When α-cristobalite SiO₂(101) (4.9 single silanols per nm²) with adsorbed GaBr₃ (coverage 0.61 per nm², intact) is calculated with HSE06-D3//r2SCAN+rVV10 (remark: the same calculation in r2SCAN+rVV10 missed its lab check; counts from the monomer, though the vapour can be largely dimers), the ΔE_ads (negative means binding) is -1.31 eV.